Calculated properties

At the PBEsol level, hexagonal zinc monoxide (ZnO) (P63mc, #186) (wurtzite, uniaxial compression along [2-1-10], all other stress components relaxed) shows a true compressive stress (at 12% compressive strain) of 16.7 GPa.
At the r2SCAN level, tetragonal niobium trialuminide (NbAl3) (I4/mmm, #139) (D0₂₂ structure, uniaxial compression along [001], other stresses relaxed) shows a true compressive stress (at 0.8% compressive strain) of 2.26 GPa, a true compressive stress (at 2% compressive strain) of 5.75 GPa, a true compressive stress (at 4% compressive strain) of 11.8 GPa, a true compressive stress (at 6% compressive strain) of 18.1 GPa, a true compressive stress (at 8% compressive strain) of 24.2 GPa and a true compressive stress (at 10% compressive strain) of 29.9 GPa.
According to PBEsol, cubic cadmium(II) telluride (CdTe) (F-43m, #216) (compressive loading in the [100] direction, uniaxial stress state) has a true compressive stress (at 0.8% compressive strain) of 0.19 GPa, a true compressive stress (at 2% compressive strain) of 0.46 GPa, a true compressive stress (at 4% compressive strain) of 0.86 GPa, a true compressive stress (at 6% compressive strain) of 1.20 GPa, a true compressive stress (at 8% compressive strain) of 1.50 GPa and a true compressive stress (at 10% compressive strain) of 1.74 GPa.